Computed values

DFT-r2SCAN run on triclinic Zr3ScN5 [P-1] finished: mean atomic volume = 13.3 Å^3/atom
DFT-r2SCAN run on rhombohedral Mn3YO5 [R-3m] finished: mean atomic volume = 12.8 Å^3/atom